At the HSE level, FeSeO4 (space group Cmcm) (remark: not the ground state) shows a calculated electronic band gap of 0.0 eV.
According to GGA-PBE, AlCuSe4Si (space group I-4) (+3% biaxial strain in the (001) plane, other dimensions held) has a calculated electronic band gap of 1.4 eV.
At the GGA-PBE level, cadmium(II) telluride (space group Fm-3m) (on the lattice of MnTe) shows a calculated electronic band gap of 0.0 eV. When unstrained CdTe (sphalerite, F-43m) is measured, the band gap is 1.5 eV (at Γ).
At the GGA-PBEsol level, CoLi2Mn3O8 (space group R3m) (+0.5% biaxial strain in the (0001) plane) shows a calculated electronic band gap of 0.0 eV.